First-principles data

Q: What does r2SCAN+rVV10 give for a surface Ru atom (bonded to 6 Al and 4 Ru, and to N of the adsorbate; 0.2 Å above the adsorbate-free surface's top heavy atom) beside intact adsorbed HNEt2 on bare RuAl(110) (coverage 1.00 per nm²)?
A: The smallest bonded Ru–Al distance is 2.58 Å, the Ru-Al bond length (max) is 2.69 Å, the d$_{min}$(Ru–Ru) is 2.98 Å, the largest bonded Ru–Ru distance is 3.11 Å and the d(Ru–N_ads) is 2.31 Å.

Task: estimate the HSE06-D3(BJ)//r2SCAN+rVV10 result for the reaction Pb (adatom) + Si (top layer) → Pb (top layer) + Si (adatom) (an adatom's exchange into the top layer) on clean silicon (001) surface with a 2×1 reconstruction (surface cell area 2.36 nm²) (remark: not checked against measurements).
Answer: reaction energy (ΔE$_{rxn}$) 0.36 eV

Q: What does r²SCAN give for migration of the sulfur interstitial in α-alumina (path: the lowest for long-range travel, charge +2) (remark: a rival form or path lies close; not checked against measurements)?
A: The E$_{m}$(ΔV/V$_{0}$ = -1.5%, hydrostatic strain) is 2.373 eV, the E$_{m}$(ΔV/V$_{0}$ = +1.5%, hydrostatic strain) is 2.235 eV, the migration energy at -2% biaxial strain in the (001) plane is 2.337 eV, the migration energy at -1% strain under uniaxial stress along [100], most favorable orientation is 2.196 eV and the migration energy at +1% strain under uniaxial stress along [100], most favorable orientation is 2.210 eV.

Task: estimate the LDA result for perovskite-phase SrTiO$_{3}$ with Ba occupying 1 of the Sr sites in 4 formula units ((001) film clamped to the lattice of LaNiO3, space group Cmm2, pseudocubic axes a ≤ b) (remark: not checked against measurements; for one orientation of the dopants; the cell is polar, so this may be a frozen ferroelectric's response; omits the quantum motion that keeps real SrTiO3 non-polar; includes local shifts around the defects).
Answer: ionic dipole moment per unit volume from formal charges 22.8 μC/cm2

Task: estimate the ωB97M-V//ωB97X-D3(BJ) result for the gas-phase dissociation CH2FCH=CH2⁻ (in loosely held pieces) → CH2FCCH2⁻ (as loosely held pieces) + H (parent molecule: 3-fluoropropene) (remark: not checked against measurements; the ion is at best metastable).
Answer: ΔE of dissociation at 0 K 2.24 eV

Task: estimate the DD-PBE0 result for the O-site F dopant in amorphous InGaZnO (In/Ga/Zn = 5/1/6) (at an O site originally bonded to Zn at 1.97 Å, In at 2.05 Å, In at 2.12 Å, Zn at 2.33 Å, Fermi level at the conduction band minimum, against ½F2 and ½O2) (remark: a learned potential made the glass; not checked against measurements; one site in one model; includes a lasting rearrangement of the glass).
Answer: formation energy in charge state -1 0.99 eV

Q: What does transition-state theory on rev-vdW-DF2//r2SCAN+rVV10 give for GeH4 adsorbed on amorphous HfO$_{2}$ film surface with an areal OH density of 6.7/nm² (1.19 nm² surface unit cell) (remark: not checked against measurements; one patch of a glass that a learned potential made)?
A: The E$_{a}$(molecular desorption, 250 °C) in the Arrhenius rate law is 0.20 eV, the log10 of the rate coefficient for molecular desorption in s⁻¹ at 150 °C is 11.5, the log10 of the rate coefficient for molecular desorption in s⁻¹ at 250 °C is 12.0, the log10 of the rate coefficient for molecular desorption in s⁻¹ at 350 °C is 12.3 and the log10 of the rate coefficient for molecular desorption in s⁻¹ at 450 °C is 12.5.

Task: estimate the r2SCAN+rVV10 result for wurtzite Al$_{0.67}$Sc$_{0.33}$N alloyed with B at 8.33% of the cation sites ((0001) film, biaxial strain ε = -3%, one quasi-random cation arrangement in an Al$_{28}$Sc$_{16}$B$_{4}$N$_{48}$ cell) (remark: the same calculation in HSE06 missed its lab check).
Answer: calculated E$_{gap}$ (counting any defect levels) 3.0 eV

Q: What does r2SCAN+rVV10 give for MeSO3H adsorbed on bare TiN(100) (coverage 0.86 per nm², reacted: split into CH3SO2 (on Ti) and OH (on Ti), 1 S-O bond opened) (remark: this method missed its lab check; other products may be lower)?
A: The reaction energy for chemisorption from the gas, with reaction at the surface (negative = exothermic) is -4.18 eV.

Task: estimate the r2SCAN ΔSCF on r2SCAN+rVV10 geometries result for an N atom (in C3H9AlNO; bonded to 2 H and Al) of the adsorbed product of the step N-AlMe(OiPr)* + NH3 → N-Al(NH2)(OiPr)* + CH4 (earlier: AlMe2(OiPr) monomer binds at N-H and loses Me as CH4) on β-Si3N4(0001) with 6.0 NH2 and 6.0 NH per nm² (coverage 0.67 per nm²) (remark: its lab check passed, but had no case like this; the product may have lower forms).
Answer: E$_{B}$(N 1s) (adsorbate-free surface E$_{vac}$ = 0, calibrated to one experimental line) 401.48 eV, N 1s CLS relative to the substrate component 1.06 eV, N 1s BE shift from the substrate line (initial-state part only) 0.00 eV and final-state (screening) contribution to the N 1s binding energy shift from the substrate line 1.06 eV

Q: What does rev-vdW-DF2 give for the CCH$_{2}$CHC adsorbate on Ir(211)?
A: The Bader charge on the adsorbate (net) is -0.54 e, the ΔWF on adsorption, 1.09 nm² per adsorbate is -0.52 eV and the highest-frequency harmonic mode of the adsorbate is 2992 1/cm.

Task: estimate the ωB97M(2)//PBE0-D3(BJ) result for the gas-phase reaction SnHCl3 → SnCl3 + H.
Answer: DH_298 (bond dissociation enthalpy) 296.1 kJ/mol

Q: What does PBEsol on HSE06 geometries give for F on O's site next to interstitial H in HfZrO4 (Pc) (polar orthorhombic phase, Hf and Zr in alternate (001) planes, charge -1, spin 1/2, on the O site with 1 Hf and 2 Zr at a mean 2.11 Å, about C1 symmetry, nucleus: Zr with 6 O at 2.12 to 2.48 Å, 1 F at 2.15 Å and 1 H at 2.16 Å, with the most spin) (remark: hardly checked against measurements for such a metal; this charge is never the stable one; much of the isotropic part may be the PAW potential's error; the isotropic part is numerically unsure by about 3 MHz; the orbital term is left out, and may be large; the isotropic part lacks core polarization)?
A: The ⁹¹Zr Fermi contact term A$_{iso}$ is 10.4 MHz.

Q: What does r²SCAN give for polar Pca2₁ HfO$_{2}$ containing Be on 6.25% of cation sites together with compensating O-site vacancies on 3.12% of O sites (zero pressure, single Hf$_{30}$Be$_{2}$O$_{62}$ SQS realization, lowest switching path found with all atoms free to move independently, 32 f.u.) (remark: not checked against measurements)?
A: The energy barrier to polarisation reversal, ΔE$_{b}$ is 41.4 meV per formula unit.

Task: estimate the rev-vdW-DF2 result for Rh(111): SiH$_{3}$OC(CH$_{3}$)(CHC(CH$_{3}$)(O))* -> SiH$_{2}$OC(CH$_{3}$)(CHC(CH$_{3}$)(O))* + H* (remark: this method missed its lab check; a lower, chelated state may have been missed; the path may rise further; the barrier may be far too high, as the path may not begin at the reactant's lowest pose; it probably has a faster way to split; only an estimate, as no saddle converged; a reactant or product has no intact minimum; further bonds break past the saddle).
Answer: intrinsic activation energy of the surface step, from the adsorbed reactant 1.03 eV

Task: estimate the optB88-vdW//r2SCAN+rVV10 result for the reaction O-H* + Ru(tmm)(CO)3 → O-Ru(CO)3(tmm·H)* (Ru(tmm)(CO)3 = tricarbonyl(trimethylenemethane)ruthenium) at a full inhibitor layer of acetylacetone (enol) (bound by Hacac + OH* → C5H7O2* + H2O; 2.8 per nm²) on Cu$_{2}$O(100) with bridging OH at an areal density of 5.6/nm², standing in for copper's native oxide (1.43 nm² surface unit cell) (remark: not checked against measurements; a higher saddle may lie on the way; from a constrained structure, not a true saddle; the true top may be higher).
Answer: transition-state energy referenced to the reactants at infinite separation 2.37 eV, E$_{TS}$ − E$_{IS}$, with the adsorbed state as initial state (IS) 2.93 eV and ΔE$_{TS}$ = E$_{TS}$(with inhibitor) − E$_{TS}$(without inhibitor), best site on each surface 2.20 eV